DFT results

monoclinic TaW3SSe7 (space group Cm, monoclinic)
functional: r2SCAN+D3(BJ)
remark: doubtful: a reported test of magnetic order or of stability may not show what is said of it
DOS within ~0.4 eV of EF: 0.258 states/eV per atom

rhombohedral KNbO3 (potassium metaniobate) (space group R-3, rhombohedral), (10-11) face, film thickness 9.1 Å
functional: PBEsol
valence band maximum below the vacuum level: 5.88 eV

cubic Ru3Sn7 (space group Im-3m, cubic), Fe replacing Sn (7-fold site), site fraction 1/28
functional: HSE12s
remark: doubtful
total magnetic moment per cell: 4 μ_B

triclinic Ag2Ge4As5P (space group P1, triclinic)
functional: r2SCAN
ρ: 5.409 g/cm³
average nearest-neighbor distance ⟨dNN⟩: 2.424 angstrom
cell parameter a: 6.904 angstrom
lattice parameter b: 6.988 angstrom
lattice parameter c: 7.016 angstrom
mean interatomic distance between phosphorus and its 4 nearest neighbouring atoms: 2.396 angstrom

rhombohedral Hf2Mo3Cr (space group R-3m, rhombohedral), neutral Mo vacancy, supercell size: 24 atoms
functional: PBEsol
DOS within ~0.4 eV of EF: 0.872 states/eV per atom

Ge2BiSbSe5 (space group Cm)
functional: Hartree-Fock
remark: doubtful: it includes the strain energy of another functional's geometry
ΔH_mix relative to Ge2Bi2Se5 (Cm) and Ge2Sb2Se5 (Cm): -22.56 meV per atom

tetragonal Cd2ZnSeTe2 (space group I-4m2, tetragonal), (100) face, film thickness 8.8 Å
functional: HSE06
calculated band gap: 2.14 eV

tetragonal Sc5Ru4Rh (space group P4/mmm, tetragonal), (110) face, film thickness 9.0 Å
functional: r2SCAN+SOC
electron work function: 4.01 eV

InSnSb (space group R3m)
functional: PBEsol
DOS within ~0.4 eV of EF: 0.422 states/eV per atom

tetragonal Sc2RhPd (space group P4/mmm, tetragonal), (110) face, film thickness 4.5 Å
functional: HSE06
calculated band gap: 0.00 eV

bcc elemental tantalum, substitutional Gd, site fraction 1/32
functional: SevenNet-l3i5 (machine-learned potential)
energy of substitution: 1.97 eV

trigonal SnPt2Se6 (space group P-31m, trigonal), two-dimensional crystal, number of layers: 2
functional: optB88-vdW
energy of cleavage: 0.35 J/m^2

Pd2AuAgSn4 (space group P2/m), neutral Sn vacancy (next to 2 Ag, 1 Au and 3 Pd), 32-atom cell
functional: HISS
DOS within ~0.4 eV of EF: 0.320 states/eV per atom

MgH6Cu3O6Cl2 (space group P-3m1), F substituting for O, 1 in 18
functional: PBEsol
total magnetic moment per cell: 8 μ_B
maximum local spin moment: 0.630 μ_B

tetragonal CoPt4Zn (space group P4/mmm, tetragonal)
functional: PBEsol+SOC
calculated band gap: 0.00 eV

Sr2In (space group P31m), Hg substituting for In (6-fold site), 1 in 9
functional: OFR2
DOS within ~0.4 eV of EF: 0.937 states/eV per atom